Simulation summary

## single gas-phase pair of neutral Cl and W atoms, lowest electronic state found, relative to the separated-atom limit
scalar-relativistic PBE0 results
remark: not checked against measurements
interaction energy (0.3 Å apart): 7334.7 eV
interaction energy (0.35 Å apart): 4901.5 eV
interaction energy (0.4 Å apart): 3390.5 eV
interaction energy (0.45 Å apart): 2386.7 eV
interaction energy (0.5 Å apart): 1710.4 eV
interaction energy (0.6 Å apart): 938.7 eV

## bare β-Si3N4 (10-10) surface, Hf atom (in Cl2Hf; bonded to 2 Cl, and to 3 N of the surface) of reacted HfCl4 (split into Cl2Hf (on N and Si) and 2 × Cl (on Si)), at a coverage of 0.76/nm²
r2SCAN+rVV10 results
remark: other products may be lower
shortest bond length Hf-Cl: 2.32 Å
longest bond length Hf-Cl: 2.73 Å
shortest bond length Hf-N (to the surface): 2.00 Å
longest bond length Hf-N (to the surface): 2.35 Å
height above the adsorbate-free surface's top heavy atom: 1.4 Å

## HfO2 on GaAs(001) with Ga termination, mean line of the regular O atoms inside the amorphous HfO2 in a stack
r2SCAN ΔSCF on HSE06 geometries results
remark: one small model of the interface
core-level O 1s binding energy (from the valence band maximum of GaAs, calibrated to one measured line): 529.89 eV

## the reaction AlH(CH3)2Br* + TiBr3* → Al(CH3)2Br* + TiHBr3* on Al-terminated Al3Ti(110)
harmonic transition-state theory on rev-vdW-DF2 results
remark: this method missed its lab check on barriers; the program warned about an electronic state; the path may rise further; only an estimate, as no saddle converged; further bonds break past the saddle
log10 of the forward rate constant in s⁻¹ (200 °C, per site at unit coverages): 6.5
log10 of the forward rate constant in s⁻¹ (300 °C, per site at unit coverages): 7.6
log10 of the forward rate constant in s⁻¹ (400 °C, per site at unit coverages): 8.4

## V_O in a-In-Ga-Zn-O (In:Ga:Zn = 1:1:4), average over sites
DD-PBE0 results
remark: a learned potential made the glass; not checked against measurements
lowest single-hop barrier (charge +2, the vacancy moves): 0.64 eV

## a-SiO2 with a surface OH coverage of 4.1 per nm², reaction O-H* + Ru(EtCp)2 → O-Ru(EtCp)* + EtCpH (Ru(EtCp)2 = bis(ethylcyclopentadienyl)ruthenium) at a full inhibitor layer of 1,2,4-triazole (bound by triazole + OH* → C2H2N3* + H2O; 3.4 per nm²), less one molecule per cell,, 1.45 nm² supercell, gas pressure 10 Pa
transition-state theory on ωB97M-V//r2SCAN+rVV10 results
remark: not checked against measurements; one patch of a glass that a learned potential made; the slab has a lower form; with estimated vibrations
log10 of the net rate per site in s⁻¹, ignoring competing reactions (150 °C): -21.3
log10 of the net rate per site in s⁻¹, ignoring competing reactions (250 °C): -17.9
log10 of the net rate per site in s⁻¹, ignoring competing reactions (350 °C): -15.5

## bare anatase TiO2(101) slab, ordered monolayer of the carboxylic acid C5H10O2 (R-COOH → RCOO* + H*, R = butyl, H* on a surface anion), molecular coverage 3.45 nm⁻², 2 per periodic cell
rev-vdW-DF2 results
remark: not checked against measurements
reaction energy per molecule (from the uncoated surface and the gas, negative if favourable): -1.54 eV
reaction energy per area (from the uncoated surface and the gas, negative if favourable): -5.3 eV/nm²

## tetragonal (P42/nmc) Hf0.5Zr0.5O2 with Cd on 9.38% of the cation sites and compensating vacancies on 4.69% of the O sites, stress-free, one quasi-random Zr15Hf14Cd3O61 cell
HSE06 hybrid DFT results
remark: not checked against measurements; the tetragonal cell is distorted, and is tetragonal only on average
calculated band gap (counting any defect levels): 4.9 eV